First-principles data

PBE+U gives trigonal Cd2Ni2Ta2O9 (#165) a lattice constant a of 5.344 Å and a lattice constant c of 14.92 Å.
PBE+D3(BJ) gives BiSbSe2I2 (Pmn21) a lattice constant a of 4.152 Å, a lattice constant b of 8.634 Å, a lattice constant c of 10.49 Å, a density of 6.559 g/cm³, a mean distance to the nearest neighbour of 2.873 Å and a shortest distance from Sb to its first shell of neighbours of 2.641 Å.